[PBEsol] Ga5NiTaTi (P4/mmm) (remark: without LO-TO splitting): highest-frequency Γ mode without LO–TO splitting = 307 cm-1